First-principles data

## Ag3CuAu2Sn2 (Amm2)
DFT (r2SCAN) results
density of states within about 0.2 eV of the Fermi level: 0.250 states/eV per atom

## NaMgSb (P4/nmm, No. 129), -3.6% (001) biaxial strain
DFT-PBE results
remark: doubtful
static permittivity: 15.8